Simulation summary

- Zr2WNi (P4/mmm): SevenNet-l3i5 (machine-learned potential) (remark: without LO-TO splitting) top optical phonon 182 cm-1
- V3W5 (Im-3m), +1.5% biaxial strain in the (110) plane: PBEsol density of states within about 0.2 eV of the Fermi level 0.562 states/eV per atom, energy relative to the unstrained cell 8.547 meV/atom, mean in-plane stress, positive in tension 6.001 GPa
- Si3 Sn2 (Imm2): PBEsol volume 25.3 Å³/atom
- KNaCdO2 (C2/m), on the lattice of RbNaCdO2: PBEsol (remark: without LO-TO splitting) top optical phonon 462 cm-1
- Br3 Cs3 I1 Rb1 (Amm2): r²SCAN volume 49.5 Å³/atom
- Cs2AgInCl6 double perovskite (Fm-3m): HISS calculated band gap 3.09 eV
- Mg2 S1 Te1 (P-4m2): vdW-DF2 volume 29.9 Å³/atom
- Ca3YLu2Rh6 (Cmmm): HSE06 volume 19.5 Å³/atom
- Cs1 In2 Rb3 Te4 Tl2 (Pm): HSE06 volume 44.1 Å³/atom
- Al3 Ni1 Ta2 (P6_3/mmc), under 20 GPa pressure: HSE06 density of states within about 0.4 eV of the Fermi level 0.258 states/eV per atom
- Hf1 Zn4 Zr3 (Im-3m): LDA density of states within about 0.2 eV of the Fermi level 0.262 states/eV per atom
- Cd3 Sn1 Te4 (I-42m): r²SCAN+SOC hole mass (harmonic mean over directions) 0.661 m_e